Simulation summary

| formula | method | hole barrier from the film into the substrate [eV] | electron barrier from the substrate into the film [eV] |
|---|---|---|---|
| P2₁3 RuSi (110) on I-43d Th₃Sb₄ (110) | r²SCAN+rVV10 with HSE06 band edges | 0.0697 | 0.631 |
| P4₂/mnm SnO₂ (110) on P6₃mc CdSe (10-10) | r²SCAN+rVV10 with HSE06 band edges | -1.93 | -0.539 |
| P4₂/mnm MgSb₂O₆ (001) on C2/c LaNbO₄ (110) | r²SCAN+rVV10 with HSE06 band edges | -0.403 | -2.39 |
| Pm-3m K₃OI (110) on P6₃mc AlN (11-20) | r²SCAN+rVV10 with HSE06 band edges | 3.69 | 0.400 |